Task: estimate the DD-PBE0 on HSE06 geometries result for the H interstitial next to the O interstitial (H_i–O_i) in diamond cubic elemental silicon [Fd-3m, cubic] (charge 0, spin 1/2, about Cs symmetry, nucleus: Si with 1 H at 1.72 Å and 3 Si at 2.32 Å, with the most spin) (remark: this charge is never the stable one; probably depends on the cell's size; the isotropic part lacks core polarization).
Answer: A_iso(²⁹Si) -57.4 MHz and ²⁹Si anisotropic HFCC A_aniso (A∥ = A_iso + 2A_aniso) -23.2 MHz

Task: estimate the PBEsol on HSE06 geometries result for F replacing C next to P replacing Si (F_C–P_Si) in 4H-carborundum [P63mc, hexagonal] (4H polytype, charge +1, spin 1/2, on the hexagonal site of Si and the quasi-cubic site of C, about C1 symmetry, nucleus: Si with 4 C at 1.88 to 1.89 Å, 2.94 Å from the atom with the most spin) (remark: the isotropic part lacks core polarization).
Answer: A_iso(²⁹Si) -33.2 MHz and ²⁹Si anisotropic HFCC A_aniso (A∥ = A_iso + 2A_aniso) -2.15 MHz